Q: What does r2SCAN give for AgZnInTe3 in I-42d?
A: The magnetic moment is 0.0 μ_B/atom.

Task: estimate the r2SCAN+rVV10 result for Pr3SbTe2 in Immm (remark: 4f moments left out).
Answer: magnetic moment 0.0 μ_B/atom

Q: What does r2SCAN give for ZnMnSi2O6 in C2/c?
A: The magnetic moment is 0.0 μ_B/atom.

Q: What does r2SCAN+U give for SrCaCr(PO4)2 in P-1?
A: The magnetic moment is 0.0 μ_B/atom.

Task: estimate the HSE06 result for CuAu-ordered InGaP2.
Answer: magnetic moment 0.0 μ_B/atom

Task: estimate the r2SCAN result for CuMg2AlTe4 in I-42m.
Answer: magnetic moment 0.0 μ_B/atom

Task: estimate the r2SCAN result for Heusler PrAg2In (remark: 4f moments left out).
Answer: magnetic moment 0.0 μ_B/atom

Task: estimate the HSEsol result for In6WO12 in R-3.
Answer: magnetic moment 0.0 μ_B/atom

Q: What does r2SCAN give for Ba6In2O in P21/c (remark: the magnetic order is undecided)?
A: The magnetic moment is 0.1 μ_B/atom.

Task: estimate the r2SCAN+rVV10 result for CaNi4O6 in Cmcm.
Answer: magnetic moment 0.0 μ_B/atom

Q: What does r2SCAN give for Ho2V2C3 in C2/m (remark: 4f moments left out)?
A: The magnetic moment is 0.0 μ_B/atom.

Q: What does r2SCAN give for Ti2B3 in Cmcm?
A: The magnetic moment is 0.0 μ_B/atom.

Task: estimate the r2SCAN result for GdTiSbO6 in P312 (remark: the magnetic order is undecided).
Answer: magnetic moment 0.8 μ_B/atom

Q: What does r2SCAN+rVV10 give for BeCdSn2As4 in I-42m?
A: The magnetic moment is 0.0 μ_B/atom.

Q: What does PBEsol give for BiNiTe in Pmn21?
A: The magnetic moment is 0.0 μ_B/atom.

Q: What does r2SCAN+U give for CaCuMg30O32 in P4/mmm?
A: The magnetic moment is 0.0 μ_B/atom.

Task: estimate the r2SCAN result for Cu4TiTe4 in P-43m.
Answer: magnetic moment 0.0 μ_B/atom

Task: estimate the r2SCAN result for monazite-type calcium selenate in P21/c.
Answer: magnetic moment 0.0 μ_B/atom

Task: estimate the r2SCANh result for InAl2As3 in P3m1.
Answer: magnetic moment 0.0 μ_B/atom

Q: What does r2SCAN give for Ag2HgSiTeS3 in Cm?
A: The magnetic moment is 0.0 μ_B/atom.

Q: What does r2SCAN give for SrAsP2 in C2/m?
A: The magnetic moment is 0.0 μ_B/atom.

Task: estimate the r2SCAN result for Ti4N3 in R-3m.
Answer: magnetic moment 0.0 μ_B/atom

Task: estimate the r2SCAN result for CuPt-ordered GaAlAs2.
Answer: magnetic moment 0.0 μ_B/atom

Q: What does r2SCAN give for BaAuGa in P213?
A: The magnetic moment is 0.0 μ_B/atom.

Task: estimate the r2SCAN+rVV10 result for Tl3SiTe3 in P-1.
Answer: magnetic moment 0.0 μ_B/atom

Q: What does r2SCAN give for Au2Al2Sn in P63/mmc?
A: The magnetic moment is 0.0 μ_B/atom.

Task: estimate the r2SCAN result for Y2CoAl8 in P4/mmm.
Answer: magnetic moment 0.0 μ_B/atom

Q: What does r2SCAN give for barium nickel tantalate (Ba3NiTa2O9) in P-3m1?
A: The magnetic moment is 0.0 μ_B/atom.

Task: estimate the r2SCAN+rVV10 result for Ba8HgN4 in R-3m (remark: the magnetic order is undecided).
Answer: magnetic moment 0.0 μ_B/atom

Q: What does r2SCAN+rVV10 give for Sr4HfTi3O12 in Cmmm?
A: The magnetic moment is 0.0 μ_B/atom.

Q: What does r2SCAN give for Ba2Zn3F10 in C2/m?
A: The magnetic moment is 0.0 μ_B/atom.

Task: estimate the r2SCAN+rVV10 result for CdZnSi2As4 in I-4.
Answer: magnetic moment 0.0 μ_B/atom